Compound, Space group, Theory, Stiffness matrix element C44 [GPa], Poisson's ratio νH in the Hill approximation, vL (polycrystal) [km/s], Polycrystalline shear wave velocity [km/s], Debye temperature (elastic) [K]
BeHg6Se5Te2, "R3m, no. 160", GGA-PBEsol, 13.79, 0.362, 3.027, 1.407, 154.3
Nb2RhSi2, "P4/mbm, no. 127", PET-OMat-S (machine-learned potential), 143.3, 0.264, 6.635, 3.756, 502.1